DFT results

Compound; Space group; Method; Magnetic moment [μB per atom]
Si2C5; Pna21; PBEsol; 0.00
silver orthoborate; R3̄c, #167; HSE06; 0.00
BaGeAs2O6; P-3m1; HSE06; 0.00
Ag₅Ti₂C; P3̄m1, #164; r²SCAN; 0.00
ScCoAlSi; Cmc21; r²SCAN; 0.00
BiZnCsAs; I4/mmm, #139; r²SCAN+rVV10; 0.00
CuCo2AuO4; P-6m2; r²SCAN+U; 0.00
Hf₄In₂Na₃N₈F; R3̄m, #166; HSE06; 0.00